Compound  System  Theory  Remark  Anisotropic component (A∥ − A$_{iso}$)/2 of the ⁹¹Zr hyperfine tensor [MHz]
m-ZrO$_2$  substitutional indium impurity at the zirconium site, charge +1, spin 1, about C1 symmetry, nucleus: Zr with 7 O at 2.08 to 2.21 Å, 3.75 Å from the atom with the most spin  HSE  a lower, rearranged state exists; the isotropic part lacks core polarization  -0.28